First-principles data

gaseous NbCl4(NHtBu)⁺, doublet, cation of: (tert-butylamido)tetrachloroniobium / ωB97X-D3(BJ) (remark: the ion is at best metastable) / maximum Hirshfeld atomic spin population for Cl: 0.07 / tert-butylamido ligand spin population (Hirshfeld): 0.89